Computed values

With r2SCAN, we obtain for P<sub>2</sub>Pd (C2/c) a conduction-band effective mass of 0.19 mₑ. With HSE06@PBE, we obtain for GeSiO4 (P2/c) (+2% biaxial strain in the (001) plane) a theoretical direct gap E<sub>g</sub>,dir of 4.406 eV. Calculations on GeFCl (P4/nmm) with PET-OMat-S (machine-learned potential) yield an average volume per atom of 18.3 Å3/atom. With PBE, we obtain for InGa2Bi3 (I-4m2) (+3% biaxial strain in the (001) plane) an ε<sub>zz</sub> (z normal to the (001) plane) of -3.371 %. With r2SCAN, we obtain for MnFeCoNi5 (Pmmm) a net spin moment of 1.41 Bohr magnetons per atom. With HSE06@PBE, we obtain for MgTe<sub>3</sub>Zn<sub>2</sub> (P6<sub>3</sub>mc) a theoretical direct gap E<sub>g</sub>,dir of 2.256 eV. Calculations on Al<sub>3</sub>As<sub>8</sub>B<sub>5</sub> (Pm) with LDA yield an average volume per atom of 16.5 Å3/atom. Calculations on Ag<sub>2</sub>Cl<sub>6</sub>Re (R-3) with PBEsol (remark: not the ground state) yield a theoretical band gap of 0.53 eV. With PBE, we obtain for CsCl-type AlRh a Poisson's ratio (Hill) of 0.299, a polycrystalline longitudinal sound velocity of 6.304 km/s, a polycrystalline shear wave velocity of 3.376 km/s and a θ<sub>D</sub>^el of 470.9 K. Calculations on MgS<sub>5</sub>Zn<sub>4</sub> (R3m) with PBE0 yield a theoretical band gap of 4.03 eV. With r2SCAN, we obtain for NiAs-type BiNi (P6<sub>3</sub>/mmc) (+1% uniaxial strain along [0001]) an average volume per atom of 19.3 Å3/atom. With PBE, we obtain for Ba2TiSnO6 (P4/mmm) (at 9 GPa) an average volume per atom of 13.1 Å3/atom. Calculations on a 2D slab of Se<sub>4</sub>SnZr (on the lattice of TiSnSe4) with PBEsol yield a vacuum work function of 5.61 eV. With HSE06, we obtain for CaSc<sub>2</sub>Sn<sub>2</sub> (P4mm) (at 8 GPa) a theoretical band gap of 0.00 eV. With PBE, we obtain for ScRuNi2O6 (R3) (remark: not the ground state) a DOS near E<sub>F</sub> (about ±0.2 eV) of 0.753 states/eV per atom, a spin polarisation of the electronic states near the Fermi level of -3.76 % and a largest on-site spin moment of 1.310 μB. Calculations on ZrTaNb4N6 (C2/m) with PBEsol yield a DOS near E<sub>F</sub> (about ±0.4 eV) of 0.325 states/eV per atom.